First-principles data

Within MACE-MPA-0 (machine-learned potential), gold indium telluride (AuInTe₂) (space group P6̄m2) (at 0.5 GPa) (remark: doubtful: it relaxed to a cell whose proportions differ from the given one's by over 8%) is found to have an atomic volume of 37.5 Å3/atom.
Zn₂Cd₂S₃Te (space group Pmmm) (on the lattice of Cd2Sn2S3Te) was studied in DFT (LDA), where its mean density of states in a window of roughly ±0.2 eV centred on EF equals 0.215 states/eV per atom.